First-principles data

HSE06 gives nitrogen vacancy near the interface of (1-100)-oriented GaN with SiO2 (interface 1, 6.2 Å into GaN, 4×Ga coordination) (remark: one site in one model) a spin-only total magnetic moment of the supercell, charge state +3 of 0.00 Bohr magnetons and a minimum Ga–Ga distance across the vacancy (q = +3) of 3.83 Å.
r²SCAN gives Hf0.5Zr0.5O2 (polar orthorhombic Pca2₁) doped with Mg on 6.25% of the cation sublattice and charge-balanced by vacancies on 3.12% of O sites (coherent with the (111) plane of the polar phase at +2% biaxial strain, in its own most stable orientation, one SQS supercell (Hf15Zr15Mg2O62)) (remark: not checked against measurements) a calculated VBM–CBM gap (counting any defect levels) of 4.34 eV.
HSE06-D3(BJ)//r2SCAN+rVV10 predicts that the reaction O-H* + O-GeMe3* → (O)2GeMe2* + CH4 (later ligand exchange; following O-H* + GeMe4 → O-GeMe3* + CH4; the grafted Ge is bonded to one O of the surface) on OH-terminated amorphous SiO2 (4.1 OH nm⁻²) (cell area 1.45 nm²) (remark: r2SCAN+rVV10 missed its lab check on barriers; one patch of a glass that a learned potential made) has a reaction barrier of 2.27 eV and a reverse activation energy relative to the adsorbed products of 2.52 eV.
r2SCAN ΔSCF on HSE06 geometries gives an O atom (bonded to 1 Al at 1.78 Å and 2 Ga at 1.85 to 2.02 Å; 1.9 Å from the defect's centre; 0.7 Å into the amorphous Al2O3 from the interface) at an O vacancy (charge +2; 0.8 Å into the β-Ga2O3 from the interface) in a stack of β-Ga2O3(-201) capped with amorphous Al2O3 (remark: atoms' shifts narrowly missed their lab check; one small model of the interface; the glass has partly ordered; includes a wider rearrangement of the stack; includes this model's interface dipole) an O 1s binding-energy shift (ΔEB) with respect to the average line in the β-Ga2O3 without the defect of 1.32 eV.
transition-state theory with Eckart tunneling on ωB97M-V//ωB97X-D3(BJ) gives the gas-phase reaction CoCp(CO)2 + SiCl(OSiH3)3 → CoCl(CO)2 + Si(OSiH3)3(cyclo[CHCHCHCHCH]) (second reactant: a molecular model of a chloride; surface modeled: silica) (remark: not checked against measurements; needs a change of spin, so may be far slower; another path, which needs no crossing of spins, may set the rate) a log₁₀ k∞ at 100 °C (triplet PES, k∞ in cm³ molec⁻¹ s⁻¹) of -34.1, a log₁₀ k∞ at 200 °C (triplet PES, k∞ in cm³ molec⁻¹ s⁻¹) of -30.3, a log₁₀ k∞ at 300 °C (triplet PES, k∞ in cm³ molec⁻¹ s⁻¹) of -27.7 and a log₁₀ k∞ at 400 °C (triplet PES, k∞ in cm³ molec⁻¹ s⁻¹) of -25.9.
DD-PBE0 on HSE06 geometries predicts that an arsenic–hydrogen defect pair (As_N–H_i) in wurtzite GaN (No. 186) (charge 0, spin 1/2, about Cs symmetry, nucleus: N with 4 Ga at 1.90 to 1.96 Å, 1.96 Å from the atom with the most spin, mean of 2 alike) (remark: this charge is never the stable one; the sign means little, as η is near 1) has an e²Qq/h (¹⁴N) of 0.86 MHz.
r2SCAN+rVV10//rev-vdW-DF2 predicts that the reaction Ru(dmbd)(CO)3* → Ru(dmbd)(CO)2* + CO* on Ru(0001) precovered with 10.1 H per nm² (1.59 nm² cell, dmbd: 2,3-dimethylbutadiene) (remark: the same calculation in rev-vdW-DF2 missed its lab check on clean surfaces' barriers; a ligand is bound by another atom than usual; the search may have missed a lower arrangement of the layer) has an activation energy (Ea) relative to the adsorbed reactant state of 0.10 eV.
r²SCAN predicts that an extra Ag atom in amorphous GeSe2 (charge -1, Fermi level at mid-gap, mean over cells' lowest sites) (remark: not checked against measurements; a learned potential made the glass; the guest binds to a flaw of the glass in some cells) has a solution energy with bulk silver as the reference state of -0.10 eV and a solution energy relative to an isolated Ag atom of -2.97 eV.
rev-vdW-DF2 gives CH3 adsorbed on Al-terminated γ-TiAl(110) precovered with 11.0 C per nm² (1.37 nm² cell) (remark: the surface itself rearranges; the layer rearranges into a lower form than its reference; the layer has a lower arrangement that the search missed; may include a further rebuilding of the surface) a largest harmonic frequency of the adsorbed species of 2997 cm-1.
LAK on r2SCAN geometries predicts that an O atom (bonded to 1 In and 3 Zn; to 4 Zn without the defect; 2.71 Å from the defect) at an O vacancy holding one H (charge +1; as H on metal; the missing O was bonded to 1 Ga and 2 Zn; nearest metals Ga at 1.8 Å, Zn at 1.9 Å, Zn at 2.1 Å, Zn at 2.9 Å and Ga at 3.3 Å) in a-In–Ga–Zn–O with cation ratio In:Ga:Zn = 2:1:3 (remark: such values missed their lab check; a learned potential made the glass) has a ¹⁷O quadrupolar coupling constant C_Q of 1.29 MHz.
rev-vdW-DF2 predicts that an ordered monolayer of the thiol C12H23F3S (R-SH → RS* + ½ H2, R = 12,12,12-trifluorododecyl) on bare RuAl(110) (3.19 molecules per nm², 2 per cell) (remark: this kind of calculation missed its lab check; r2SCAN+rVV10's magnetism here may be an artefact) has a ML thickness (top atom of uncoated substrate to top atom of film, leaving out H) of 11.7 Å.
transition-state theory on RPBE//r2SCAN+rVV10 predicts that the reaction SiH2Cl2(g) → SiH2Cl* + Cl* (dissociative adsorption; SiH2Cl goes to the P atom and Cl to the Ge atom) at the two atoms of one dimer (bare Ge and bare P) on otherwise H-passivated Ge(001)-2×1 surface (2.56 nm² supercell) (remark: r2SCAN+rVV10 missed its lab check on barriers) has a log10 of the number of barrier crossings per second per free site from the gas at 1 Torr, 300 °C of -7.4, a log10 of the number of barrier crossings per second per free site from the gas at 1 Torr, 400 °C of -6.1 and a log10 of the number of barrier crossings per second per free site from the gas at 1 Torr, 500 °C of -5.1.
RPBE predicts that Si substituting for Mo at the coincidence interface of tetragonal MoSi2(110) with Ru(0001) (one antisite atom per 1.24 nm², matched at 7:19 surface cells, rotated by 4.2°, Ru strained by 1.6% and 1.3%) (remark: not checked against measurements; an idealized interface, with no sites tried inside the Ru; a lower structure may exist; a lower, rearranged form isn't counted) has an E_seg at the most stable segregation site, relative to a substitutional site in bulk MoSi2 (negative if bound) of -3.30 eV.
RPBE//rev-vdW-DF2 gives SiCl4* → SiCl3* + Cl* on Br-precovered, Si-terminated TaSi2(10-12) (6.5 Br/nm²) (supercell area of 1.53 nm²) (remark: the barrier may be too high, as the path starts above the reactants' lowest state; the layer rearranges into a higher form than its reference, and a lower one may exist; DFT didn't follow the whole path; the reactant is unbound in this method, so this means little) an activation energy (Ea) relative to the adsorbed reactant state of 3.38 eV.
r2SCAN ΔSCF on r2SCAN+rVV10 geometries predicts that a surface Mo atom (bonded to 10 Mo, and to C and Al of the adsorbate; 0.2 Å above the adsorbate-free surface's top heavy atom) beside the adsorbed product of the step AlHMe2 → AlMe2* + H* on clean Mo(110) (adsorption density 0.89 nm⁻²) (remark: its lab check passed, but had no case like this; the product may have lower forms) has a Mo 3d5/2 core-level binding energy (CLBE, Fermi-level reference, aligned to one measured peak) of 227.93 eV, a Mo 3d5/2 binding energy shift relative to the substrate peak of 0.03 eV, an initial-state term of ΔEB(Mo 3d5/2) relative to the substrate line of 0.17 eV and a Mo 3d5/2 final-state shift vs. the substrate line of -0.14 eV.
r2SCAN on r2SCAN+rVV10 geometries predicts that one H2O molecule in amorphous MgAl2O4 (at one cell's lowest site, centred 1.85 Å from the nearest atom of the undisturbed glass, closest contact H to O 1.48 Å) (remark: not checked against measurements; a learned potential made the glass; bonds of the glass change; for the intact gas, which may also react with the glass) has a dissolution energy (referenced to the free gas, negative if favorable) of -0.05 eV.
LDA on r2SCAN+rVV10 geometries predicts that a suspended 6-cation-layer-thick TiO2 membrane cut parallel to the (101) plane of anatase (I41/amd) (2 × 1 lateral cell, no adsorbates, 2 N-for-O substitutions and 1 O vacancy per 39 Å² of cell area, dopants in the outermost cation plane) (remark: not checked against measurements) has an E_sol (NH3 in, H2O out) of 2.503 eV per N and an E_vac offset change vs. undoped film (dopant-side face − far face) of -0.75 eV.
HSE06-D3(BJ)//r2SCAN+rVV10 gives the reaction Zn(SMe2)* + SMe2(g) → Zn(SMe2)2* at a top Zn atom (originally bonded to 4 Cl) on delta-ZnCl2 (100) (1.82 nm² supercell) (remark: not checked against measurements; a state may be metastable) a ΔE_rxn for the ligand-uptake step of -0.33 eV.
G0W0@ωB97X-D3(BJ)//ωB97X-D3(BJ) predicts that gaseous CoBr(CO)2 (name: bromodicarbonylcobalt) (remark: not checked against measurements) has a vertical ionization energy from occupied level 19 (counted from the HOMO, degenerate levels as one) of 36.3 eV.
HSE06 ΔSCF on r2SCAN+rVV10 geometries predicts that a surface O atom (bonded to H and Zr, and to In of the adsorbate; 0.4 Å above the adsorbate-free surface's top heavy atom) beside intact adsorbed InMe3 on hydroxylated m-ZrO2(-111) slab with 4.5 bridge-bonded OH per nm² of surface (adsorption density 0.75 nm⁻²) (remark: its lab check passed, but had no case like this; a bond of the surface opens) has an O 1s BE (vs. E_vac of the adsorbate-free surface, one-point calibration to experiment) of 536.05 eV and an O 1s binding energy shift relative to the substrate peak of 1.41 eV.
r2SCAN molecular dynamics predicts that the arsenic recoil atom in ordered In0.5Ga0.5As (zinc blende with CuAu ordering, recoil atom bonded to 2 Ga and 2 In, 144-atom cell, T = 0 K, recoil about 3° off [1-11], 5° away from the closest nearest-neighbour bond direction, passing 0.2 Å from the Ga atom 2.5 Å ahead, one MD trajectory, recoil energy 9.95 eV) has a d_min(Ga–In) reached in the cell of 2.63 Å and an In–In distance of closest approach in the simulation cell of 3.47 Å.
r²SCAN predicts that Ti on Hf's site next to interstitial H in monoclinic HfO2 (P21/c) (net spin 0 μB at charge -1 and 1 μB at charge -2, in a metastable form at charge -1) (remark: one charge is never the lowest (negative U); the pair isn't bound at some charges; such energies were too low in their lab check) has a vertical optical emission energy, conduction band to defect, charge -1 before capture of 0.16 eV and a vertical photoionization energy for electron emission from charge state -2 of 2.02 eV.
r²SCAN gives interstitial H in amorphous In-Ga-Sn oxide (In:Ga:Sn = 4:1:1) (Fermi level at the conduction band minimum, against ½H2) (remark: a learned potential made the glass; not checked against measurements) a σ(E_f) over sites, q = +1 of 0.22 eV and a formation energy standard deviation across sites (charge -1, -1 state restricted to the hydride) of 0.39 eV.
r²SCAN predicts that an O atom (neighbours Ga at 1.81 Å (which has 4 O), Ga at 1.89 Å (4 O), Zn at 1.95 Å (4 O); 3.24 Å from the defect) at an O vacancy with one H 2.4 Å away (charge -1; as H on metal; the missing O was bonded to 1 In, 1 Ga and 2 Zn; the metals nearest to the vacant site are Zn at 1.5 Å, Zn at 1.6 Å, In at 2.0 Å, Ga at 3.0 Å and Ga at 3.6 Å) in a-In–Ga–Zn–O with cation ratio In:Ga:Zn = 1:1:2 (remark: such values missed their lab check; a learned potential made the glass; it may ionize in a larger cell; metals trap two of the electrons, and in HSE06 such forms are almost never as stable as charge +1; includes a lasting rearrangement of the glass; the sign means little, as η is near 1) has a ¹⁷O quadrupolar coupling constant C_Q of -4.47 MHz and an EFG asymmetry parameter η of 0.98.